{"formula": "pristine GaN(101̄0)", "case": "ordered monolayer of the sulfonic acid C18H38O3S (R-SO3H → RSO3* + H*, R = octadecyl, H* on a surface anion), 2.43 molecules/nm², 2 per cell", "xc": "rev-vdW-DF2", "remark": "this kind of calculation missed its lab check; such changes were mostly too negative", "coating-induced work function change Δφ from the vacuum level shift under flat-band conditions [eV]": -0.44}
{"formula": "bare La₂O₃(0001) in its hexagonal polymorph", "case": "ordered monolayer of the thiol C4H10S (R-SH → RS* + H*, R = butyl, H* on a surface anion), 2.99 molecules/nm², 2 per cell", "xc": "rev-vdW-DF2", "remark": "this kind of calculation missed its lab check; such changes were mostly too negative; includes a rearrangement of the surface", "coating-induced work function change Δφ from the vacuum level shift under flat-band conditions [eV]": -0.42}
{"formula": "(111) face of bare rhodium", "case": "ordered monolayer of the phosphonic acid C10H6F17O3P (R-PO(OH)2 → RPO3* + H2, R = 1H,1H,2H,2H-perfluorodecyl), 2.68 molecules/nm², 1 per cell", "xc": "optB88-vdW on rev-vdW-DF2 geometries", "remark": "this kind of calculation missed its lab check; such changes were mostly too negative; noisy by about 0.05 eV", "work function change upon coating [eV]": 1.02}
{"formula": "clean wurtzite ZnO(101̄0) slab", "case": "ordered monolayer of the carboxylic acid C13H10O2 (R-COOH → RCOO* + H*, R = biphenyl-4-yl, H* on a surface anion), 2.39 molecules/nm², 2 per cell", "xc": "r2SCAN+rVV10 on rev-vdW-DF2 geometries", "remark": "this kind of calculation missed its lab check; such changes were mostly too negative", "coating-induced work function change Δφ from the vacuum level shift under flat-band conditions [eV]": -0.85}
{"formula": "bare rutile SnO2(110)", "case": "ordered monolayer of the phosphonic acid C6H2F5O3P (R-PO(OH)2 → RPO3H* + H*, R = pentafluorophenyl, H* on a surface anion), 3.11 molecules per nm², 2 per cell", "xc": "rev-vdW-DF2", "remark": "this kind of calculation missed its lab check; sensitive to the slab's thickness; such changes were mostly too negative; protons moved, so the layer isn't quite the equation's product", "coating-induced work function change Δφ from the vacuum level shift under flat-band conditions [eV]": -0.09}
{"formula": "(111) face of bare nickel", "case": "ordered monolayer of the alkyne C20H38 (R-C≡CH → RCC* + ½ H2, R = octadecyl), 5.5 molecules/nm², 2 per cell", "xc": "rev-vdW-DF2", "remark": "this kind of calculation missed its lab check; such changes were mostly too negative", "work function change upon coating [eV]": -1.52}
{"formula": "bare Mo(110)", "case": "ordered monolayer of the sulfonic acid C10H5F17O3S (R-SO3H → RSO3* + ½ H2, R = 1H,1H,2H,2H-perfluorodecyl), 3.58 molecules per nm², 1 per cell", "xc": "BEEF-vdW on rev-vdW-DF2 geometries", "remark": "this kind of calculation missed its lab check; such changes were mostly too negative", "work function change upon coating [eV]": 0.09}
{"formula": "bare CoSi2(111), ending in a Si-Co-Si trilayer", "case": "ordered monolayer of the amine C4H11N (R-NH2 → RNH2*, R = butyl), 4.1 molecules/nm², 2 per cell", "xc": "r2SCAN+rVV10 on rev-vdW-DF2 geometries", "remark": "this kind of calculation missed its lab check; such changes were mostly too negative; not every molecule is bonded to the surface", "work function change upon coating [eV]": -2.46}
{"formula": "uncovered (110) surface of TiO₂ with the rutile structure", "case": "ordered monolayer of the phosphonic acid C11H26NO3P (R-PO(OH)2 → RPO3H* + H*, R = 11-aminoundecyl, H* on a surface anion), 5.23 molecules/nm², 2 per cell", "xc": "r2SCAN+rVV10 on rev-vdW-DF2 geometries", "remark": "this kind of calculation missed its lab check; sensitive to the slab's thickness; such changes were mostly too negative; not every molecule is bonded to the surface; protons moved, so the layer isn't quite the equation's product", "coating-induced work function change Δφ from the vacuum level shift under flat-band conditions [eV]": -1.18}
{"formula": "pristine ZrN(100)", "case": "ordered monolayer of the amine C6H7N (R-NH2 → RNH2*, R = phenyl), 3.82 molecules/nm², 2 per cell", "xc": "BEEF-vdW on rev-vdW-DF2 geometries", "remark": "this kind of calculation missed its lab check; such changes were mostly too negative", "work function change upon coating [eV]": -0.46}
{"formula": "(110) face of bare niobium", "case": "ordered monolayer of the amine C8H19N (R-NH2 → RNH2*, R = octyl), 5.21 molecules/nm², 2 per cell", "xc": "r2SCAN+rVV10 on rev-vdW-DF2 geometries", "remark": "this kind of calculation missed its lab check; such changes were mostly too negative", "work function change upon coating [eV]": -2.99}
{"formula": "bare monoclinic ZrO2(001)", "case": "ordered monolayer of the thiol C6H6S (R-SH → RS* + H*, R = phenyl, H* on a surface anion), 2.48 molecules per nm², 2 per cell", "xc": "BEEF-vdW on rev-vdW-DF2 geometries", "remark": "this kind of calculation missed its lab check; such changes were mostly too negative; the surface may rebuild to a lower form", "coating-induced work function change Δφ from the vacuum level shift under flat-band conditions [eV]": -0.67}
{"formula": "pristine RuO₂(110)", "case": "ordered monolayer of C6H6O (R-OH → RO* + H*, R = phenyl, H* on a surface anion), 5.1 molecules/nm², 2 per cell", "xc": "BEEF-vdW on rev-vdW-DF2 geometries", "remark": "this kind of calculation missed its lab check; r2SCAN+rVV10's magnetism here may be an artefact; such changes were mostly too negative; without spin, though the layer may be magnetic", "work function change upon coating [eV]": -2.01}
{"formula": "(111) face of bare platinum", "case": "ordered monolayer of the carboxylic acid C13H23F3O2 (R-COOH → RCOO* + ½ H2, R = 12,12,12-trifluorododecyl), 4.28 molecules/nm², 2 per cell", "xc": "optB88-vdW on rev-vdW-DF2 geometries", "remark": "this kind of calculation missed its lab check; such changes were mostly too negative; noisy by about 0.05 eV", "work function change upon coating [eV]": -0.57}
{"formula": "(111) face of bare aluminum", "case": "ordered monolayer of the phosphonic acid C2H7O3P (R-PO(OH)2 → RPO3H* + ½ H2, R = ethyl), 4.84 molecules/nm², 1 per cell", "xc": "optB88-vdW on rev-vdW-DF2 geometries", "remark": "this kind of calculation missed its lab check; such changes were mostly too negative; noisy by about 0.05 eV; a thicker slab binds a little more weakly", "work function change upon coating [eV]": -2.09}
{"formula": "bare AlN(10-10)", "case": "ordered monolayer of the sulfonic acid C10H5F17O3S (R-SO3H → RSO3* + H*, R = 1H,1H,2H,2H-perfluorodecyl, H* on a surface anion), 2.16 molecules per nm², 1 per cell", "xc": "r2SCAN+rVV10 on rev-vdW-DF2 geometries", "remark": "this kind of calculation missed its lab check; such changes were mostly too negative", "coating-induced work function change Δφ from the vacuum level shift under flat-band conditions [eV]": -0.45}